DFT results

r2SCAN predicts that an O atom (neighbours Ga at 1.85 Å (which has 4 O), Ga at 1.91 Å (4 O), In at 2.29 Å (5 O); 1.82 Å from the defect) at an O vacancy (charge +2; the missing O was bonded to 1 In, 2 Ga and 1 Zn; nearest metals Ga at 1.9 Å, Ga at 2.2 Å, Zn at 2.3 Å, In at 2.7 Å and Ga at 3.0 Å) in amorphous phase of In-Ga-Zn-O with 2:3:1 cation stoichiometry (remark: such values missed their lab check; a learned potential made the glass) has a C_Q(¹⁷O) of 4.98 MHz and an EFG asymmetry parameter η of 0.07.
LAK on r2SCAN geometries gives an O atom (bonded to 2 In and 2 Ga; 3.48 Å from the defect) at interstitial H (charge -1; as a hydroxyl; nearest metals Ga at 2.5 Å, In at 2.6 Å, Ga at 2.8 Å, In at 3.2 Å and In at 3.3 Å) in a-InGaO (In:Ga = 1:1) (remark: such values missed their lab check; a learned potential made the glass; metals trap two of the electrons, and in HSE06 such forms are almost never as stable as charge +1) a C_Q(¹⁷O) of 1.88 MHz.